When magnesium thioaluminate (MgAl2S4) (No. 166) is calculated with r²SCAN+rVV10, the linear pressure coefficient of E_g is -24.1 meV/GPa, the calculated volume deformation potential of the band gap a_V is 0.91 eV and the modulus of hydrostatic compression is 37.9 GPa.
We ran r²SCAN+rVV10 on K3CeBi3Se8 (R-3m) and found that its linear pressure coefficient of E_g is -13.9 meV/GPa, its calculated volume deformation potential of the band gap a_V is 0.44 eV, its calculated volume deformation potential of the minimum direct band gap is 0.43 eV and its modulus of hydrostatic compression is 31.5 GPa.
When TiAgLaO4 (No. 129) is calculated with DFT-r2SCAN, the linear pressure coefficient of E_g is 31.9 meV/GPa, the calculated volume deformation potential of the band gap a_V is -4.04 eV, the calculated volume deformation potential of the minimum direct band gap is -12.9 eV and the modulus of hydrostatic compression is 127 GPa.
When C16H12O2 (No. 4) is calculated with r²SCAN+rVV10, the linear pressure coefficient of E_g is -83.9 meV/GPa, the calculated volume deformation potential of the band gap a_V is 1.05 eV, the calculated volume deformation potential of the minimum direct band gap is 0.72 eV and the modulus of hydrostatic compression is 12.5 GPa.
We ran DFT-r2SCAN on TlLi5O4 (No. 137) and found that its linear pressure coefficient of E_g is 32.8 meV/GPa, its calculated volume deformation potential of the band gap a_V is -2.78 eV, its calculated volume deformation potential of the minimum direct band gap is -2.78 eV and its modulus of hydrostatic compression is 84.8 GPa.
We ran r²SCAN+rVV10 on C5H9N2NaO6 (No. 2) and found that its linear pressure coefficient of E_g is -80.1 meV/GPa, its calculated volume deformation potential of the band gap a_V is 1.56 eV, its calculated volume deformation potential of the minimum direct band gap is 1.43 eV and its modulus of hydrostatic compression is 19.5 GPa.
We ran DFT-r2SCAN on Rb3B12H12I (No. 166) and found that its linear pressure coefficient of E_g is 127 meV/GPa, its calculated volume deformation potential of the band gap a_V is -1.88 eV, its calculated volume deformation potential of the minimum direct band gap is -2.14 eV and its modulus of hydrostatic compression is 14.9 GPa.
When Sr4N2IBr (No. 166) is calculated with r²SCAN+rVV10, the linear pressure coefficient of E_g is -36.3 meV/GPa, the calculated volume deformation potential of the band gap a_V is 1.83 eV, the calculated volume deformation potential of the minimum direct band gap is 1.83 eV and the modulus of hydrostatic compression is 50.4 GPa.
When antifluorite distrontium silicide is calculated with DFT-r2SCAN, the linear pressure coefficient of E_g is -44.7 meV/GPa, the calculated volume deformation potential of the band gap a_V is 1.38 eV, the calculated volume deformation potential of the minimum direct band gap is 1.38 eV and the modulus of hydrostatic compression is 30.9 GPa.
We ran DFT-r2SCAN on Ag3Y3TeS8 (No. 166) and found that its linear pressure coefficient of E_g is -59.2 meV/GPa, its calculated volume deformation potential of the band gap a_V is 3.40 eV, its calculated volume deformation potential of the minimum direct band gap is 2.72 eV and its modulus of hydrostatic compression is 57.3 GPa.
We ran r²SCAN+rVV10 on C10H18O4Pb (No. 2) and found that its linear pressure coefficient of E_g is 64.3 meV/GPa, its calculated volume deformation potential of the band gap a_V is -0.87 eV, its calculated volume deformation potential of the minimum direct band gap is 0.36 eV and its modulus of hydrostatic compression is 13.5 GPa.
We ran DFT-r2SCAN on Mo2YCsO8 (No. 13) and found that its linear pressure coefficient of E_g is -5.2 meV/GPa, its calculated volume deformation potential of the band gap a_V is 0.19 eV, its calculated volume deformation potential of the minimum direct band gap is 0.18 eV and its modulus of hydrostatic compression is 35.7 GPa.
When Au2MgF8 (No. 12) is calculated with r²SCAN+rVV10, the linear pressure coefficient of E_g is -36.8 meV/GPa, the calculated volume deformation potential of the band gap a_V is 1.34 eV, the calculated volume deformation potential of the minimum direct band gap is 1.15 eV and the modulus of hydrostatic compression is 36.5 GPa.
We ran r²SCAN+U on MoLa3O7 (No. 63) and found that its linear pressure coefficient of E_g is -6.0 meV/GPa, its calculated volume deformation potential of the band gap a_V is 0.89 eV, its calculated volume deformation potential of the minimum direct band gap is 0.81 eV, its d(log moment)/d(log volume) is 0.24 and its modulus of hydrostatic compression is 149 GPa.
We ran DFT-r2SCAN on BaMn2P2 (I4/mmm) and found that its linear pressure coefficient of E_g is -47.4 meV/GPa, its calculated volume deformation potential of the band gap a_V is 2.59 eV, its calculated volume deformation potential of the minimum direct band gap is 2.20 eV, its d(log moment)/d(log volume) is 0.44 and its modulus of hydrostatic compression is 54.6 GPa.
We ran DFT-r2SCAN on Ti2CaSrGe2O10 (No. 4) and found that its linear pressure coefficient of E_g is -13.6 meV/GPa, its calculated volume deformation potential of the band gap a_V is 1.49 eV and its modulus of hydrostatic compression is 109 GPa.